* GeSSe [Pc]: PBEsol cell volume per atom 25.1 Å^3/atom